Compound  Symmetry  Method  Result
α-CrPO4  -  r2SCAN+U  net moment 0.00 μB per atom
TaMoTe4  Pm  r2SCAN+rVV10  calculated band gap 0.00 eV
ScTa3Ir2Pt2  Pmmm  PBE  density 17.20 g/cm³; energy above competing phases 123 meV/atom; cohesive energy 7.43 eV/atom; states at Fermi level 0.71 per eV per atom
Heusler Ru2MnGa  Fm-3m  r2SCAN  bulk modulus 226 GPa
BeCrVO4  Pnma  r2SCAN  largest atomic moment 2.43 μB; magnetisation 0.00 T; lead of parallel spins over the best other order -11 meV per magnetic atom
SrAgBi  P63/mmc  HSE06  calculated band gap 0.00 eV
LiMnGeF7  P3  r2SCAN+rVV10  calculated band gap 2.59 eV
TiH  Fm-3m  r2SCAN  volume 10.0 Å³ per atom
SbOF  Pnma  PBE  net moment 0.00 μB per atom
Li2NiHfO4  I-4m2  r2SCAN  largest atomic moment 1.58 μB; magnetisation 0.00 T; lead of parallel spins over the best other order -131 meV per magnetic atom
NaRh6AlSi3  P-6m2  r2SCAN  calculated band gap 0.00 eV
KMgCl3  P4/mbm  r2SCAN  calculated least direct gap 5.78 eV